Simulation summary

## RuHf2Sb2 [P-4m2]
r2SCAN results
magnetization M: 0.00 μ_B/atom